Ca₃In₃Si₂TaO₁₄ in P321, No. 150; r2SCAN (remark: doubtful); direction-averaged hole mass m_h (harmonic mean) 4.084 mₑ
Cd5HgS3Se3 in P3m1; rev-vdW-DF2 (remark: doubtful: the gap is so narrow that the bands may be inverted); direction-averaged hole mass m_h (harmonic mean) 0.104 mₑ
Ba₃SrGe₂O₈ in Amm2, No. 38, applied [100]–[010] shear of +4.5%; BEEF-vdW; direction-averaged hole mass m_h (harmonic mean) 2.338 mₑ; strain energy 4.684 meV per atom; σ_shear 2.219 GPa
CH₆BF₄N₃ in R3m, No. 160, at 3 GPa; PBEsol+D3(BJ); direction-averaged hole mass m_h (harmonic mean) 2.671 mₑ
tetragonal perovskite SrSnO₃, uniaxially strained by -3.6% along [110]; r2SCAN (remark: doubtful); direction-averaged hole mass m_h (harmonic mean) 1.472 mₑ
AsS2 in C2/m, +1% uniaxial strain along [010]; rev-vdW-DF2 (remark: doubtful: the cell may not be fully relaxed); direction-averaged hole mass m_h (harmonic mean) 0.425 mₑ; strain energy 0.612 meV per atom
Ba₃Ga₂O₆ (barium gallium oxide) in I4/mmm, No. 139, at 20 GPa; PBEsol; direction-averaged hole mass m_h (harmonic mean) 1.163 mₑ
Li₂SOH₂ in P1, No. 1, P1 chemical order, 58% hetero-pairs; PBEsol; direction-averaged hole mass m_h (harmonic mean) 1.003 mₑ; relative energy E_rel (reference: Pmn21 ordering) 19.03 meV per atom